Calculated properties

formula & symmetry & system & theory & remark & computed band gap [eV] & experimental value \\
\hline
monoclinic RhNiTa2 & P2/m, #10 & (2+2) SL & HSE06 & - & 0.00 & - \\
hexagonal Ru3Ir3Nb2 & P-6m2, #187 & (1+1) SL & HSE06 & - & 0.00 & - \\
NiPdSi & P4/nmm & - & HSE06 & - & 0.00 & - \\
tetragonal CuCa2LiO4 & P4/mmm, #123 & - & HSE06 & doubtful: two programs disagree under PBEsol & 1.81 & - \\
hexagonal Au2Ti & P6/mmm, #191 & - & LDA & - & 0.00 & - \\
rocksalt InSb & - & - & HSE06 & - & 0.00 & InSb (sphalerite, F-43m): band gap 0.17 eV (300 K, direct) \\
monoclinic Cu6SrBaSi2 & P2_1/m, #11 & (2+2) SL & r2SCAN+SOC & - & 0.00 & - \\
tetragonal NiCoIr2 & I-4m2, #119 & - & HSE06 & - & 0.00 & - \\
monoclinic AuAgK2Rb2P2 & Pm, #6 & (2+2) SL & HSE06 & - & 1.68 & - \\
Cu3Ag3In2 & R-3m & 2 + 2 superlattice & SG4 & - & 0.00 & - \\
RbHSO3 & P-1 & - & HSE06 & - & 6.41 & - \\
cubic CdNd & Pm-3m, #221 & - & HSE06 & - & 0.00 & - \\
trigonal PdTeSe & P3m1, #156 & (1+1) SL & HSEsol & - & 0.00 & - \\
Fe3CoAl2In2 & P4mm & 2 + 2 superlattice & PBEsol & - & 0.00 & - \\
Zr2HfGeO8 & I-4 & 1 + 1 superlattice & r2SCAN & - & 4.74 & - \\
TaPt2Ni & I4/mmm & - & BEEF-vdW & - & 0.00 & - \\
monoclinic Si2Ge2N4SO & Cm, #8 & (1+1) SL & evGW0@r2SCAN & - & 5.75 & - \\
Ti2Fe2Ir2AlGa & P-4m2 & 1 + 1 superlattice & rSCAN & - & 0.41 & - \\
BeCu2SiSe2S2 & Pm & 2 + 2 superlattice & r2SCAN & doubtful: the gap is so narrow that the bands may be crossed or inverted & 0.05 & - \\
tetragonal NiPt3Fe2 & P4/mmm, #123 & - & HSE06 & - & 0.00 & - \\
hexagonal CdPd3 & P6_3/mmc, #194 & - & HSE06 & - & 0.00 & - \\
orthorhombic CuAlPd2 & Pmmm, #47 & (3+3) SL & HSE06 & - & 0.00 & - \\
orthorhombic GaAlTiCd & Pmm2, #25 & (2+2) SL & PBEsol & - & 0.00 & - \\
hexagonal AlScTe2 & P-6m2, #187 & (2+2) SL & HSE06 & - & 0.00 & - \\